First-principles data

Ga2SeS in R3m, +2% biaxial strain in the (0001) plane, other dimensions held; rev-vdW-DF2; average electron effective mass 0.13 mₑ
SrWO4 in P2/c, +3% uniaxial strain along [001]; mBEEF (remark: doubtful); average electron effective mass 3.16 mₑ
monoclinic AlNbO4 in C2/m, +0.75% uniaxial strain along [010]; HSE06 hybrid DFT (remark: doubtful); average electron effective mass 1.26 mₑ
K6Fe2O5 in Cm, +1.6% uniaxial strain along [001], other dimensions held; r2SCAN meta-GGA; average electron effective mass 0.94 mₑ
HgB2C8N8 in P-3m1; r2SCAN+D3(BJ); average electron effective mass 1.31 mₑ
CH4 in I-43m, at 1 GPa; vdW-DF; average electron effective mass 0.66 mₑ
BeZn3Se4 in P-43m, +3% uniaxial strain along [001]; HSE06 hybrid DFT; average electron effective mass 0.16 mₑ
ordered Na0.5Li0.5ScS2 in P3m1, -4.5% biaxial strain in the (0001) plane, other dimensions held; HSE06 hybrid DFT; average electron effective mass 0.64 mₑ
C28H12F4N4O2S2 in P-1, at 4 GPa; r2SCAN+D4 (remark: doubtful); average electron effective mass 1.24 mₑ
CdI2-type SiS2, +4.5% shear strain between [0001] and [11-20]; rev-vdW-DF2 (remark: doubtful); average electron effective mass 0.38 mₑ
RbTlSc2Te4 in P-6m2; DFT (PBEsol); average electron effective mass 0.61 mₑ
La3YSc2O9 in P3m1; DFT (PBEsol); average electron effective mass 1.46 mₑ
ordered Ga0.875Al0.125Te0.25Se0.75 in P3m1, -1% uniaxial strain along [1-100]; rev-vdW-DF2 (remark: doubtful); average electron effective mass 0.40 mₑ
SrBiSbB2O7 in R3; SCAN; average electron effective mass 0.59 mₑ
α-cristobalite GeO2 in P41212, -2.4% uniaxial strain along [110]; DFT (PBEsol); average electron effective mass 0.45 mₑ
ordered Mg0.5Hg0.25Cd0.25Se in P3; r2SCAN meta-GGA; average electron effective mass 0.13 mₑ
2H-CuAlO2, +1.5% biaxial strain in the (10-10) plane; HSE06 hybrid DFT; average electron effective mass 0.64 mₑ
C3H9ClPb in P21/m, at 4 GPa; rVV10; average electron effective mass 0.74 mₑ
PbHfS3 in Pm-3m; HSE06 hybrid DFT; average electron effective mass 0.25 mₑ
Sc2LiAgTe4 in Ima2; r2SCAN meta-GGA (remark: doubtful); average electron effective mass 0.63 mₑ
Cd2Be3Te5 in I-4m2; r2SCAN meta-GGA (remark: doubtful); average electron effective mass 0.64 mₑ
GeSe2 in I-42d; DFT (PBEsol); average electron effective mass 0.53 mₑ
C8H6N2S6 in P2_1/c, at 1 GPa; rVV10; average electron effective mass 0.48 mₑ
Lu2Si2O7 in C2/m, at 3 GPa; WC; average electron effective mass 0.48 mₑ